Computed values

Calculations on the (111) facet of orthorhombic dimanganese boride with DFT (r2SCAN) yield a surface formation energy of 2.70 J/m². With r2SCAN+rVV10, we obtain for the (101) surface of LaCdAsSe (Pmmn) a surface formation energy of 0.78 J/m². With DFT (r2SCAN), we obtain for the (01-11) surface of HfZrC (P3m1) a surface formation energy of 1.94 J/m². Calculations on the (100) facet of KNaB2Te2O10 (Pna21, No. 33) with DFT (r2SCAN) (remark: may be polar) yield a surface formation energy of 0.97 J/m².